Computed values

formula  symmetry  system  method  remark  result
rutile MgF2  P42/mnm  Li on Mg's site  HSE06  the host's gap may be too narrow; not checked against measurements  acceptor ionization energy (0/-1) 0.92 eV; (0/-1) thermodynamic transition level below the conduction band edge 8.55 eV
β-Si3N4  -  Au_i, net spin 0 μB at charge +1 and 1 μB at charge 0  HSE06  -  (+1/0) thermodynamic transition level above the valence band edge 3.30 eV; donor ionization energy (+1/0) 2.47 eV